compound & symmetry & case & method & remark & net magnetic moment [μB per atom] \\
\hline
Co3P2O8 & P-1 & - & LDA & - & 0.69 \\
NbCo3NiAg & Cm & ordering with Cm symmetry, 33% of pairs unlike & r2SCAN & - & 0.74 \\
NiAg2Mn2O6 & R-3 & - & rSCAN & not the ground state & 0.73 \\
VPt2S6 & R-3 & ferromagnetic (0001) planes stacked antiferromagnetically & HISS & doubtful: the run may have ended in a false, metastable or unconverged electronic or spin state & 0.00 \\
Ta5VPt2 & P-4m2 & spins alternating (110) planes & PBEsol & - & 0.00 \\
orthorhombic MnCoSi & Pnma & (001)-plane biaxial strain: +1% & AM05+SOC & - & 1.11 \\
MnGaNO & Pca21 & on the lattice of ZnGaNO & PBEsol & - & 1.25 \\
MgCo2F6 & P-31m & - & r2SCAN & doubtful: it relaxed to a cell whose proportions differ from the given one's by over 8% & 0.67 \\
CoNi2In3 & P-3m1 & - & LDA & - & 0.00 \\
TiMnIr6 & P-6m2 & - & r2SCAN & - & 0.31 \\
IrNi5 & Cmmm & - & BLYP & - & 0.55 \\
Ba2MnMoO6 & Fm-3m & P = 10 GPa & r2SCAN & doubtful & 0.19 \\
Co2PtTiGe & Amm2 & P = 6 GPa & PBEsol & - & 0.00 \\
HfVS2Se2 & P-3m1 & - & LDA & - & 0.10 \\
C14H16Cu2N8S4 & P-1 & P = 2 GPa & PBEsol+SOC & - & 0.05 \\
Ti2FeIr2PdZnGa & I212121 & uniaxial [100] strain of +1.2% & vdW-DF2 & - & 0.03 \\
FeIrPt6 & I4/mmm & (001)-plane biaxial strain: +1% & PBEsol & - & 0.55 \\
FeRh4Si2 & R-3m & - & BLYP & - & 0.58 \\
Cs2NiBr5 & P4/mmm & - & r2SCAN & - & 0.00 \\
CoSnF6 & I4/m & moments aligned ferromagnetically & HSE06 & - & 0.38 \\
Sr5Mn5O13 & P4/m & - & r2SCAN & not the ground state & 0.83 \\
PuRu & Pm-3m & - & r2SCAN & doubtful & 2.13 \\
Ta3VMn4Co8 & Pm-3m & - & rMS-RPBEl & - & 1.50 \\
Co4Si & I4/m & moments aligned ferromagnetically & PBEsol+SOC & - & 0.91 \\
Mn2Rh3P & P-3m1 & - & vdW-DF-C09 & - & 1.55 \\
K2NiF4-type La2NiO4 & - & uniaxial [001] strain of +1.5% & r2SCAN & not the ground state & 0.28 \\
Ni7Cu2 & P-31m & at 4 GPa & PBEsol & - & 0.39 \\
Re5Fe & Cmmm & - & EV93 & - & 0.28 \\
uranium nitride chloride (UNCl) & P4/nmm & - & OFR2 & - & 0.67 \\
Mn2Cu9Sb & P4/mmm & P = 3 GPa & OFR2 & - & 0.70 \\
Co5NiCu4 & P3m1 & - & PBEsol & - & 0.83 \\
Rb2CsRuF6 & Fm-3m & - & TPSS & - & 0.10 \\